crystal; space group; system; method; remark; result
alpha-Al2O3; -; Au interstitial, in its lowest form at each charge; DD-r2SCAN; "a doubtful state; not checked against measurements"; "V_rel (q = -1, E_F = VBM) 26.0 Å³; relaxation volume in charge state -1 with the Fermi level at the conduction band minimum 18.0 Å³; change in formation energy per unit tensile biaxial strain in the (001) plane for charge state -1 with the Fermi level at the valence band maximum -737 meV/%; strain sensitivity of the defect formation energy under [100] uniaxial tensile stress, signed minimum over orientations (q = -1, Fermi level at VBM) -350 meV/%; upper limit over orientations of the formation energy vs. tensile strain slope, uniaxial stress along [100], charge -1, Fermi energy at the valence band edge -193 meV/%"
GaN; -; complex of substitutional Ge on the Ga site and substitutional Fe on the Ga site, charge 0, spin 2, about C1 symmetry, nucleus: Ga with 4 N at 1.94 to 1.95 Å, 3.22 Å from the atom with the most spin; r2SCAN on HSE06 geometries; "the isotropic part lacks core polarization; in a test radical the isotropic part was over 25% off the all-electron value"; "isotropic hyperfine parameter a(⁶⁹Ga) 7.66 MHz; b(⁶⁹Ga) (axial hf term, A∥ = a + 2b) 0.56 MHz"
rutile GeO2; -; substitutional Ir on the Ge site, net spin 1 μB at charge 0 and 0 μB at charge -1; DD-r2SCAN; such values missed their lab check; "PL FWHM (0 K, electron capture, initial charge 0) 0.60 eV; photoluminescence linewidth at 0 K for recombination of a valence-band hole with the defect in charge state -1 0.60 eV"
a-InZnO (In:Zn = 1:5); -; 60 Zn atoms, defect-free, quenched sample 4; r²SCAN; "such values missed their lab check; a learned potential made the glass"; "mean abs(C_Q) of Zn-67 over all sites 20.1 MHz; site-averaged magnitude of the ⁶⁷Zn NMR quadrupolar coupling C_Q (50 sites with 4 O in the first coordination shell) 20.6 MHz; site-averaged magnitude of the ⁶⁷Zn NMR quadrupolar coupling C_Q (9 sites with 5 O in the first coordination shell) 13.7 MHz"
gas-phase dissociation SbH(iPr)2 → Sb(iPr)2 + H; -; -; CCSD(T)//ωB97X-D3(BJ); not checked against measurements; bond dissociation energy (BDE) at 0 K 2.82 eV
a-InGaZnO (In:Ga:Zn = 5:1:3); -; "In atom (with a share of the trapped electrons; neighbours O at 2.09, 2.09, 2.29 and 2.30 Å; nearest metal In at 2.84 Å; 2.01 Å from the defect) at an O vacancy holding one H (charge -1; as H on metal; the missing O was bonded to 2 In and 2 Zn; nearest metals In at 1.6 Å, In at 2.0 Å, Zn at 2.1 Å, Zn at 3.2 Å and Zn at 3.5 Å)"; HSE06 on r2SCAN geometries; "such values missed their lab check, which had only other elements; a learned potential made the glass; metals trap two of the electrons, and in HSE06 such forms are almost never as stable as charge +1"; "QCC C_Q for In-115 -330 MHz; electric-field-gradient (EFG) asymmetry η 0.46"
aqueous oxidation of the Si-H bond of Si(OSiH3)2(SiH3)-H (a cluster model of silicon's native oxide) by H2O2 with F⁻; -; 3 further explicit waters, etchant at 1 mol/L, its parts already together, multistep oxidation; LC-ωPBE-D3(BJ)/SMD//B3LYP-D4; this method missed its lab check; "activation free energy at 25 °C (largest rise from the reactants or any earlier minimum) 108.5 kJ mol⁻¹; log10 of the pseudo-first-order Eyring rate constant per bond in s⁻¹ at 25 °C and 1 mol/L preassociated etchant -6.2"
beta-Ga2O3; C2/m; complex of a Li interstitial and substitutional S on the O site, charge +1, on the O site with 3 Ga at 1.84 to 1.94 Å, atom: Li with 4 O at 1.77 to 2.18 Å and 3 Ga at 2.29 to 2.61 Å, part of the defect; PBEsol ΔSCF on r2SCAN geometries; such values missed their lab check, which had only other elements; Li 1s XPS chemical shift vs. Li on the Ga site (q = -2) 2.05 eV
cubic Al8SbAs7; F-43m; F interstitial, an ordered alloy, in the growth that favours it most, with chemical potentials relative to the elements of -4.99 eV for F; r2SCAN with HSE06 band edges; "a lower state may be missing; not checked against measurements"; "formation energy at the VBM for charge state +1 2.09 eV; formation energy at the VBM for charge state 0 2.35 eV; formation energy at the VBM for charge state -1 2.53 eV; formation energy with the Fermi level at midgap 1.70 eV"
transition state 3 along the aqueous-phase H2O2 oxidation pathway of the Ge-Si bond in cluster Ge(OH)F2-SiH3, representing SiGe; -; "3 further explicit waters, etchant at 1 mol/L, multistep oxidation; at this point: Si-O forms, Si-O breaks and 2 H transfers"; ωB97M-V/SMD//B3LYP-D4; -; "IAO-derived charge of the germanium center 0.99 e; intrinsic atomic orbital (IAO) charge of the departing silicon 1.02 e"
transformation of SiF(SiH3)3 plus NH2OH into SiF(ONH2)(SiH3)2 plus SiH4 under aqueous conditions; -; undissociated molecules at 1 mol/L in pure water, no explicit solvent; LC-ωPBE-D3(BJ)/SMD//B3LYP-D4; checked against only a few measurements; reaction Gibbs energy Δ_rG at 25 °C -76.1 kJ mol⁻¹
OH-terminated amorphous InGaZnO4 (6.9 OH nm⁻²); -; band of the scissor of CH2 bonded to C and O (3 modes per cell) at the reacting site after the step O-H* + Si(OEt)4 → O-Si(OEt)3* + EtOH, 1.2 nm² cell; rev-vdW-DF2; "such values missed their lab check in r2SCAN+rVV10; one small patch, and a learned potential made the glass; the product may have lower forms"; intensity-weighted average harmonic wavenumber 1459 cm^-1
otherwise hydrogen-terminated Si(110) surface; -; band of the bend of SiH bonded to Ge and two Si (2 modes per cell) beside the reacting site before the step SiH2Cl2(g) → SiH2Cl* + Cl* (at two bonded surface atoms (bare Ge and bare Ge)), 1.3 nm² cell; rev-vdW-DF2; not checked against measurements; infrared band strength per cell for out-of-plane polarisation 2.0 km/mol
OH-terminated α-cristobalite SiO2(101) with 4.9 single Si-OH groups per nm²; -; "band of the Si-O stretch of OH bonded to Si (mixed with the motion of the slab's own bonds; one mode per cell) at the reacting site after the step O-MoCl3(OH)* + H2O → O-MoCl2(OH)2* + HCl (earlier: MoCl5 binds at O-H and loses Cl as HCl, then H2O replaces the grafted group's Cl with OH, releasing HCl), 1.6 nm² cell"; r2SCAN+rVV10; the product may have lower forms; "avg. bond length (stretching bonds) 1.621 Å; Cartesian harmonic force constant k coupling the two atoms along their bond 27.4 eV/Å²; portion of the band attributable to the stated motion 71 %"
an O vacancy in amorphous Sn-Zn oxide (Sn:Zn = 1:2); -; mean over 5 sites with 1 Sn + 3 Zn around the O site; HSE; "a learned potential made the glass; not checked against measurements"; lowest single-hop vacancy migration barrier, charge +2 0.36 eV
Ta(CH3)3Cl2···Cl pre-reaction complex for gas-phase abstraction leading to Ta(CH2)(CH3)2Cl2 + HCl; -; doublet; ωB97X-D3(BJ); -; "entropy relative to the separated reactants at 298 K and 1 bar -120.0 J/(mol K); Ta···Cl separation in the additional bonding contact between the reactants 2.56 Å; Mayer bond order (MBO) of the additional Ta–Cl bond linking the reactants 0.53; chlorine–chlorine distance for the additional bond joining the two reactants 2.49 Å; Mayer bond index of the additional Cl–Cl bond between the reactant fragments 0.48; Hirshfeld partial charge summed over the first reactant's atoms 0.03 e"
subsurface P interstitial at the Ir(211) stepped surface; -; 1.4 P atoms/nm², most stable site up to 2.15 Å deep; rev-vdW-DF2; "a host atom moved far off its site; metastable, as a structure with a displaced host atom lies lower"; "vertical offset of P above the highest atoms of the clean substrate -1.41 Å; distance between P and the closest Ir atom 2.22 Å; Bader net atomic charge Q(P) 0.52 e"
4H-SiC; -; complex of a H interstitial and substitutional Al on the Si site, on the quasi-cubic site of Si, net spin 1 μB at charge -1 and 0 μB at charge -2; HSE; "one charge is never the lowest (negative U); the pair isn't bound at some charges; such values missed their lab check"; photoluminescence linewidth at 0 K for recombination of a valence-band hole with the defect in charge state -2 0.48 eV
hexagonal AlN; P6_3mc; N vacancy at the perfect screw dislocation in the basal plane, Burgers vector 1/3⟨11-20⟩, line along ⟨11-20⟩, core structure: shuffle set, in the middle of a six-membered ring, one defect per 12.4 Å of line; HSE06 on r2SCAN geometries; not checked against measurements; "thermodynamically stable defect charge state at the core, midgap Fermi level 1 e; lowest-formation-energy charge state in the bulk crystal, E_F at midgap 1 e; ε(+3/+1) − E_VBM,bulk at the core 1.70 eV; ε(+1/0) − E_VBM,bulk at the core 3.45 eV; ε(0/-1) − E_VBM,bulk at the core 3.74 eV; ε(-1/-2) − E_VBM,bulk at the core 5.09 eV"
hexagonal TaN; P-62m; ε-phase structure, in tension along [2-1-10], other stresses relaxed; r²SCAN; -; effective elastic modulus of the slowest sound wave at tensile strain ε = 17.5% 55.9 GPa
Co adatom on Mo(211); -; -; r2SCAN+rVV10; "functionals disagree on its spin; the slab's magnetism may be an artefact"; "nearest-neighbour distance to Mo at the saddle point for the most facile hop 2.44 Å; z_TS − z_top(clean) for the lowest-barrier hop 1.21 Å; net atomic charge from Bader analysis at the saddle of the easiest hop -0.18 e; magnitude of the adatom's Hirshfeld magnetic moment (spin only) at the easiest hop's transition state 1.95 Bohr magnetons"
hexagonal WC; P-6m2; freestanding 3.03 nm thick membrane with (10-10) surface orientation, made, 24 atomic layers, unlike faces with the top one C-terminated; r²SCAN; magnetic here, unlike the bulk, perhaps spuriously; "relaxed interlayer distance between layers 1 and 2 from the top 0.621 Å; relaxed interlayer distance between layers 2 and 3 from the top 1.709 Å; relaxed interlayer distance between layers 3 and 4 from the top 0.833 Å"
2×1-reconstructed (100) face of germanium with each row consisting of identically oriented SH–Ge–Ge–H dimers; -; band of the S-H stretch of SH bonded to Ge (one mode per cell) at the reacting site before the step S-H* + HfCl4 → S-HfCl3* + HCl, 1.3 nm² cell; rev-vdW-DF2; not checked against measurements; infrared band strength per cell for out-of-plane polarisation 0.0 km/mol
H adsorbed on clean NbN(100), coverage 20.6 nm⁻²; -; 0.78 nm² cell; r2SCAN+rVV10; "a rebuilt layer, which a real surface needn't reach; from a provisional projection"; "average Nb-N back-bond ICOHP before surface modification (bonds that stay intact, surface Nb that receives 1 added H) -3.46 eV; final-state average ICOHP of the unbroken back bonds to N of surface Nb atoms having 1 added H neighbours -3.29 eV"
an N vacancy with added Cl near the interface of SiO2 on GaN(1-100); -; 0.5 Å into the GaN from interface 1; HISS; "one site in one model; the defect moves or rebonds away from this site; includes a wider rearrangement of the stack; not checked against measurements"; "E_bind(Cl) (relative to the isolated atom, ε_F at the VBM of GaN, positive if exothermic) 0.98 eV; energy gain on capture of a neutral Cl atom from vacuum (Fermi level at the centre of the GaN gap, positive if exothermic) 3.01 eV"
Mo(110)/amorphous Al2O3/Mo(110) with an excess of 6.2 O atoms nm⁻²; -; "O atom (bonded to 1 Al at 1.78 Å, 2 Mo at 2.02 to 2.15 Å and 1 La at 2.35 Å; bonded to the added La; 1.4 Å outside the electrode's outer plane) at La on Mo's site (0.6 Å outside the electrode's outer plane) in a stack"; PBEsol ΔSCF on r2SCAN geometries; "atoms' shifts narrowly missed their lab check; one small model of the interface; the stack has a lower, rebuilt form; the shift's zero is unsure by a few tenths of an eV"; "O 1s core-level shift (CLS) referenced to the average binding energy 3 to 5.5 Å from the metal in amorphous Al2O3 with the defect absent -0.97 eV; initial-state contribution to the O 1s core-level shift relative to the average line 3 to 5.5 Å from the metal in defect-free amorphous Al2O3 0.34 eV; core-hole screening contribution to the O 1s binding energy shift, referenced to the average over sites 3–5.5 Å from the metal in defect-free a-Al2O3 -1.31 eV"
a-InZnO (In:Zn = 1:2); -; "O atom (bonded to 1 In and 3 Zn; 3.52 Å from the defect) at an O vacancy (charge +2; the missing O was bonded to 1 In and 3 Zn; nearest metals Zn at 2.0 Å, Zn at 2.1 Å, Zn at 2.5 Å, In at 2.8 Å and In at 2.9 Å)"; r²SCAN; "such values missed their lab check; a learned potential made the glass; includes a lasting rearrangement of the glass"; "oxygen-17 quadrupolar coupling C_Q -1.64 MHz; electric-field-gradient (EFG) asymmetry η 0.36"
interstitial fluorine just below the silicon-terminated (112) surface of tetragonal MoSi2; -; the most weakly bound atom of an adsorbed layer of 9.7 F atoms/nm² (8 per cell), with the others left on the surface, most stable site up to 2.15 Å deep; rev-vdW-DF2; -; "magnitude of the largest host-atom displacement from all F in the simulation cell 1.36 Å; energy cost of the host-lattice distortion caused by all F atoms in the cell together 5.80 eV"
oxygen vacancy with added nitrogen near the interface between Al2O3 and (001) germanium; -; 0.4 Å into the amorphous Al2O3 from interface 1, the upper (001) face of Ge against Al2O3; HSE; one site in one model; "total spin magnetic moment (q = +1) 0.00 Bohr magnetons; d(N–Ge), shortest bond of the N atom, q = +1 1.809 Å; IAO charge of the N atom, charge state +1 -0.95 e"
gas-phase ligand-exchange reaction GeCl3CH2CH3 + Zn(C2H5)2 → GeCl2(CH2CH3)2 + Zn(C2H5)Cl; -; -; ωB97X-D3(BJ); -; "entropy of reaction at 298 K and 1 bar -18.5 J/(mol K); zero-point energy correction to the reaction enthalpy 4.0 kJ mol⁻¹"
a Si vacancy near the interface of Si2N2O on Si(001); -; 5.0 Å into the Si from interface 2, at a site bonded to 4 Si; r²SCAN; "one site in one model; a nearby site is lower; a lower state of another sort isn't counted; the carrier is trapped on other atoms nearby; the same calculation in HSE06 missed its lab check"; effective correlation energy U for defect charge q = -1 0.53 eV
AlF3; -; Al primary knock-on atom (PKA), α-AlF3 structure, bonded to 6 F, 176-atom cell at 0 K, kicked along [-0.28 1 -0.72 -0.28], 24° from pointing at a bonded neighbour, on a line that passes 0.8 Å from the F atom 1.6 Å ahead, one trajectory after a recoil of 74 eV; HSE06 on r2SCAN geometries; not checked against measurements; stored defect energy after relaxation 12.62 eV